compound & symmetry & case & method & remark & heat of formation [eV/atom] \\
\hline
Sm2TiAlO6 & R-3 & - & PBE & - & -3.2 \\
HgCuAg & Imma & - & PBE & doubtful: it includes the strain energy of another functional's geometry & 0.2 \\
VTaCdO$_6$ & P$\bar{1}$ & 33% unlike-species pairs, P$\bar{1}$ ordering & r2SCAN & doubtful: it includes the strain energy of another functional's geometry & -2.5 \\
ZrCu & Cm & - & PET-MAD-S 1.6 (machine-learned potential) & - & -0.1 \\